Crystal; Symmetry; Case; Functional; Remark; Result
wurtzite AlN; P63mc; Re on Al's site, net spin 0 μB at charge 0 and 1 μB at charge -1, in a metastable form at charge -1; DD-r2SCAN; such values missed their lab check; "relaxation energy in charge state 0, from the equilibrium geometry of charge state -1 0.81 eV; Huang–Rhys factor in charge state 0, starting from the geometry of charge state -1 13; effective harmonic phonon energy of the q = 0 potential energy curve in the 0/-1 configuration coordinate diagram 54 meV; relaxation energy in charge state -1, from the equilibrium geometry of charge state 0 0.75 eV; Huang–Rhys factor in charge state -1, starting from the geometry of charge state 0 13; effective harmonic phonon energy of the q = -1 potential energy curve in the 0/-1 configuration coordinate diagram 49 meV"
wurtzite GaN; P63mc; P on N's site next to interstitial F, net spin 0 μB at charge +3 and 1 μB at charge +2, in a metastable form at charge +2; HSE06; "it has rearranged away from the named sites; one charge is never the lowest (negative U); such values missed their lab check"; "relaxation energy in charge state +3, from the equilibrium geometry of charge state +2 1.15 eV; Huang–Rhys factor in charge state +3, starting from the geometry of charge state +2 47; effective harmonic phonon energy of the q = +3 potential energy curve in the +3/+2 configuration coordinate diagram 22 meV; effective harmonic phonon energy of the q = +2 potential energy curve in the +3/+2 configuration coordinate diagram 24 meV; full width at half maximum of the emission band at 0 K for hole capture at charge +2 0.44 eV"